Simulation summary

KGdSn2O6 [No. 123] by DFT-PBEsol → atomic volume 13.1 Å³ per atom